Formula, System, Functional, Remark, Core-electron binding energy shift ΔCEBE of Zn 2p from the Zn mean in the defect-free film [eV]
amorphous InGaZnO4 with a low mass density of 5.24 g cm⁻³, "Zn atom (with a share of the trapped electrons; neighbours O at 1.93 and 1.96 Å; nearest metal In at 2.60 Å; 1.67 Å from the defect) at an O vacancy (charge 0; the missing O was bonded to 1 In, 1 Ga and 1 Zn; nearest metals Zn at 1.7 Å, In at 1.7 Å, Ga at 2.8 Å, In at 3.1 Å and Ga at 3.3 Å)", r2SCAN ΔSCF, not checked against measurements; a learned potential made the glass, 0.20